scalar-relativistic r2SCAN predicts that an isolated Co⁰–I⁰ atom pair (lowest-energy state found, μ > 0 for I(δ+) polarity) has a dipole moment at R = 0.7 Å of -0.11 D, a dipole moment at R = 0.8 Å of 1.28 D, a dipole moment at R = 0.9 Å of -0.33 D, a dipole moment at R = 1 Å of -0.89 D, a dipole moment at R = 1.1 Å of -0.42 D and a dipole moment at R = 1.2 Å of 0.09 D.
rev-vdW-DF2 gives cyclo[CH2CH2CH2CHCH] adsorbed on Al/Co-terminated CoAl(110) a shortest C–Co bond length between adsorbate and surface of 2.03 Å, a shortest C–Al bond length between adsorbate and surface of 2.41 Å, a shortest H–Co bond length between adsorbate and surface of 1.71 Å, an adsorbate C–H bond length of 1.18 Å and a r_max(C–C), adsorbate-internal bonds of 1.55 Å.
DFT (r2SCAN) gives the carbon–hydrogen complex (C_Si–H_i) in diamond cubic Si (charge -1, C3v symmetry, local vibrational mode: the highest of 4, mainly a stretch of C-H) (remark: rough, as the stretch pulls hard on its neighbours) a H→D isotope shift of the defect's harmonic vibrational frequency of -595.2 1/cm, a harmonic H/D frequency ratio with the defect's H replaced by D of 1.361 and a ¹²C→¹³C isotope shift of the harmonic frequency for the defect's C atom of -6.5 1/cm.
ωB97M-V//ωB97X-D3(BJ) predicts that the gas-phase dissociation La(SMe)3⁻ → La(SMe)2⁻ (rearranged) + SMe (remark: not checked against measurements) has a D(0 K) of 3.85 eV.
DFT (r2SCAN) gives the nitrogen–nitrogen complex (NO–NO) in sinoite (Si2N2O) (charge state 0) a Bader partial charge q on one nitrogen atom lying 0.2 Å from the defect center of -1.52 e, a Bader partial charge q on one nitrogen atom lying 1.4 Å from the defect center of -1.55 e, a mean QTAIM charge q(Si) of 2 atoms 1.8 Å from the centre of the defect of 3.08 e, a mean QTAIM charge q(N) of 2 atoms 2.5 Å from the centre of the defect of -2.31 e, a mean QTAIM charge q(Si) of 2 atoms 2.6 Å from the centre of the defect of 3.07 e and a mean QTAIM charge q(N) of 2 atoms 2.8 Å from the centre of the defect of -2.31 e.
ωB97M-V//ωB97X-D3(BJ) gives the gas-phase reaction Hf(NH2)3⁻ → Hf(NH2)2 + NH2⁻ (remark: not checked against measurements; the spin-orbit correction may lower a closed shell slightly too much) a D(0 K) of 3.78 eV.
HSE06 on r2SCAN geometries predicts that an O atom (bonded to 3 In and 1 Ga at 1.99 to 2.19 Å) in amorphous InGaZnO4 (a-InGaZnO4) (undefected host, quenched structure no. 6) (remark: such values missed their lab check; a learned potential made the glass) has a C_Q(¹⁷O) of -2.54 MHz.
r2SCAN+rVV10//rev-vdW-DF2 gives the NiI2 adsorbate on the Ni/Si-terminated NiSi(111) facet (remark: the same calculation in rev-vdW-DF2 missed its lab check on binding energies; some starts fell apart, so it may be short-lived) a G_ads (harmonic), 10 Pa, 200 °C of -2.79 eV, a G_ads (harmonic), 10 Pa, 300 °C of -2.52 eV and a G_ads (harmonic), 10 Pa, 400 °C of -2.25 eV.